## calcium ruthenium gallium nitride (Ca2RuGaN) (No. 123)
r2SCAN results
absorption cross section per particle volume (C_abs/V) for a small sphere immersed in water, 400 to 700 nm: 24 μm²/μm³
absorption cross section per particle volume (C_abs/V) for a small sphere immersed in water, 700 to 1350 nm: 5.1 μm²/μm³

## Tb-Ag-Sn compound TbAgSn (No. 186)
r2SCAN results
absorption cross section per particle volume (C_abs/V) for a small sphere immersed in water, 400 to 700 nm: 13 μm²/μm³
absorption cross section per particle volume (C_abs/V) for a small sphere immersed in water, 700 to 1350 nm: 2.7 μm²/μm³

## Cr (Im-3m)
r2SCAN results
absorption cross section per particle volume (C_abs/V) for a small sphere immersed in water, 400 to 700 nm: 7.9 μm²/μm³
absorption cross section per particle volume (C_abs/V) for a small sphere immersed in water, 700 to 1350 nm: 2.5 μm²/μm³

## Pd3Au4In (Immm)
r2SCAN results
absorption cross section per particle volume (C_abs/V) for a small sphere immersed in water, 400 to 700 nm: 21 μm²/μm³
absorption cross section per particle volume (C_abs/V) for a small sphere immersed in water, 700 to 1350 nm: 5.5 μm²/μm³

## LaPtAgAl2 (P4/nmm)
r2SCAN results
absorption cross section per particle volume (C_abs/V) for a small sphere immersed in water, 400 to 700 nm: 26 μm²/μm³
absorption cross section per particle volume (C_abs/V) for a small sphere immersed in water, 700 to 1350 nm: 5.4 μm²/μm³

## La3Zn4Sn2 (C2/m)
r2SCAN results
absorption cross section per particle volume (C_abs/V) for a small sphere immersed in water, 400 to 700 nm: 17 μm²/μm³
absorption cross section per particle volume (C_abs/V) for a small sphere immersed in water, 700 to 1350 nm: 5.2 μm²/μm³

## Pd5PtGa2 (Pbam)
r2SCAN results
absorption cross section per particle volume (C_abs/V) for a small sphere immersed in water, 400 to 700 nm: 12 μm²/μm³
absorption cross section per particle volume (C_abs/V) for a small sphere immersed in water, 700 to 1350 nm: 4.5 μm²/μm³

## Zr4Ga2CN (No. 164)
r2SCAN results
absorption cross section per particle volume (C_abs/V) for a small sphere immersed in water, 400 to 700 nm: 15 μm²/μm³
absorption cross section per particle volume (C_abs/V) for a small sphere immersed in water, 700 to 1350 nm: 5.1 μm²/μm³

## rutile niobium dioxide
r2SCAN results
absorption cross section per particle volume (C_abs/V) for a small sphere immersed in water, 400 to 700 nm: 24 μm²/μm³
absorption cross section per particle volume (C_abs/V) for a small sphere immersed in water, 700 to 1350 nm: 14 μm²/μm³

## Rh-Au-In compound RhAuIn2 (No. 123)
r2SCAN results
absorption cross section per particle volume (C_abs/V) for a small sphere immersed in water, 400 to 700 nm: 21 μm²/μm³
absorption cross section per particle volume (C_abs/V) for a small sphere immersed in water, 700 to 1350 nm: 5.6 μm²/μm³

## Ba-Ir-Cu compound BaIrCu2 (No. 166)
r2SCAN results
absorption cross section per particle volume (C_abs/V) for a small sphere immersed in water, 400 to 700 nm: 15 μm²/μm³
absorption cross section per particle volume (C_abs/V) for a small sphere immersed in water, 700 to 1350 nm: 5.0 μm²/μm³

## hafnium palladium arsenide (HfPdAs) (No. 139)
r2SCAN results
absorption cross section per particle volume (C_abs/V) for a small sphere immersed in water, 400 to 700 nm: 14 μm²/μm³
absorption cross section per particle volume (C_abs/V) for a small sphere immersed in water, 700 to 1350 nm: 5.7 μm²/μm³

## Y3Ir2Zn9 (Immm)
r2SCAN results
absorption cross section per particle volume (C_abs/V) for a small sphere immersed in water, 400 to 700 nm: 21 μm²/μm³
absorption cross section per particle volume (C_abs/V) for a small sphere immersed in water, 700 to 1350 nm: 4.4 μm²/μm³

## Sr-Mg-Zn-Ga compound SrMgZn2Ga (No. 107)
r2SCAN results
absorption cross section per particle volume (C_abs/V) for a small sphere immersed in water, 400 to 700 nm: 18 μm²/μm³
absorption cross section per particle volume (C_abs/V) for a small sphere immersed in water, 700 to 1350 nm: 5.3 μm²/μm³

## Ca2Rh2In (Immm)
r2SCAN results
absorption cross section per particle volume (C_abs/V) for a small sphere immersed in water, 400 to 700 nm: 18 μm²/μm³
absorption cross section per particle volume (C_abs/V) for a small sphere immersed in water, 700 to 1350 nm: 6.4 μm²/μm³

## hafnium silicide (Hf5Si3) (No. 193)
r2SCAN results
absorption cross section per particle volume (C_abs/V) for a small sphere immersed in water, 400 to 700 nm: 13 μm²/μm³
absorption cross section per particle volume (C_abs/V) for a small sphere immersed in water, 700 to 1350 nm: 5.0 μm²/μm³

## calcium silver germanide (Ca3Ag2Ge3) (No. 63)
r2SCAN results
absorption cross section per particle volume (C_abs/V) for a small sphere immersed in water, 400 to 700 nm: 14 μm²/μm³
absorption cross section per particle volume (C_abs/V) for a small sphere immersed in water, 700 to 1350 nm: 7.4 μm²/μm³

## HfNiPt (P4/nmm)
r2SCAN results
absorption cross section per particle volume (C_abs/V) for a small sphere immersed in water, 400 to 700 nm: 11 μm²/μm³
absorption cross section per particle volume (C_abs/V) for a small sphere immersed in water, 700 to 1350 nm: 3.7 μm²/μm³

## Th6C3N2H (C2/m)
r2SCAN results
absorption cross section per particle volume (C_abs/V) for a small sphere immersed in water, 400 to 700 nm: 20 μm²/μm³
absorption cross section per particle volume (C_abs/V) for a small sphere immersed in water, 700 to 1350 nm: 12 μm²/μm³

## hafnium nitride (Hf4N3) (No. 12)
r2SCAN results
absorption cross section per particle volume (C_abs/V) for a small sphere immersed in water, 400 to 700 nm: 19 μm²/μm³
absorption cross section per particle volume (C_abs/V) for a small sphere immersed in water, 700 to 1350 nm: 6.9 μm²/μm³

## La-Rh-Ag compound La3RhAg2 (No. 65)
r2SCAN results
absorption cross section per particle volume (C_abs/V) for a small sphere immersed in water, 400 to 700 nm: 18 μm²/μm³
absorption cross section per particle volume (C_abs/V) for a small sphere immersed in water, 700 to 1350 nm: 8.0 μm²/μm³

## Ca2PtAu (Fm-3m)
r2SCAN results
absorption cross section per particle volume (C_abs/V) for a small sphere immersed in water, 400 to 700 nm: 25 μm²/μm³
absorption cross section per particle volume (C_abs/V) for a small sphere immersed in water, 700 to 1350 nm: 8.1 μm²/μm³

## hafnium manganese boride (Hf2MnB2) (No. 127)
r2SCAN results
absorption cross section per particle volume (C_abs/V) for a small sphere immersed in water, 400 to 700 nm: 10 μm²/μm³
absorption cross section per particle volume (C_abs/V) for a small sphere immersed in water, 700 to 1350 nm: 5.4 μm²/μm³

## Co-Ni-Zn-Al compound CoNiZnAl (No. 216)
r2SCAN results
absorption cross section per particle volume (C_abs/V) for a small sphere immersed in water, 400 to 700 nm: 22 μm²/μm³
absorption cross section per particle volume (C_abs/V) for a small sphere immersed in water, 700 to 1350 nm: 5.4 μm²/μm³

## praseodymium tetraboride (No. 127)
r2SCAN results
absorption cross section per particle volume (C_abs/V) for a small sphere immersed in water, 400 to 700 nm: 19 μm²/μm³
absorption cross section per particle volume (C_abs/V) for a small sphere immersed in water, 700 to 1350 nm: 9.0 μm²/μm³

## Ti-Rh-Zn compound Ti4Rh5Zn (No. 123)
r2SCAN results
absorption cross section per particle volume (C_abs/V) for a small sphere immersed in water, 400 to 700 nm: 9.1 μm²/μm³
absorption cross section per particle volume (C_abs/V) for a small sphere immersed in water, 700 to 1350 nm: 6.9 μm²/μm³

## CaIrAuGa2 (P4/nmm)
r2SCAN results
absorption cross section per particle volume (C_abs/V) for a small sphere immersed in water, 400 to 700 nm: 21 μm²/μm³
absorption cross section per particle volume (C_abs/V) for a small sphere immersed in water, 700 to 1350 nm: 4.4 μm²/μm³

## Y-Ir-Zn compound Y2Ir5Zn5 (No. 47)
r2SCAN results
absorption cross section per particle volume (C_abs/V) for a small sphere immersed in water, 400 to 700 nm: 19 μm²/μm³
absorption cross section per particle volume (C_abs/V) for a small sphere immersed in water, 700 to 1350 nm: 4.5 μm²/μm³

## lanthanum nickel platinum antimonide (LaNiPtSb2) (No. 129)
r2SCAN results
absorption cross section per particle volume (C_abs/V) for a small sphere immersed in water, 400 to 700 nm: 17 μm²/μm³
absorption cross section per particle volume (C_abs/V) for a small sphere immersed in water, 700 to 1350 nm: 6.6 μm²/μm³

## calcium cobalt germanide (CaCoGe3) (No. 107)
r2SCAN results
absorption cross section per particle volume (C_abs/V) for a small sphere immersed in water, 400 to 700 nm: 15 μm²/μm³
absorption cross section per particle volume (C_abs/V) for a small sphere immersed in water, 700 to 1350 nm: 4.5 μm²/μm³

## rhodium telluride (Rh2Te3) (No. 167)
r2SCAN results
absorption cross section per particle volume (C_abs/V) for a small sphere immersed in water, 400 to 700 nm: 11 μm²/μm³
absorption cross section per particle volume (C_abs/V) for a small sphere immersed in water, 700 to 1350 nm: 4.9 μm²/μm³

## palladium aluminum selenide (Pd5AlSe) (No. 123)
r2SCAN results
absorption cross section per particle volume (C_abs/V) for a small sphere immersed in water, 400 to 700 nm: 17 μm²/μm³
absorption cross section per particle volume (C_abs/V) for a small sphere immersed in water, 700 to 1350 nm: 3.2 μm²/μm³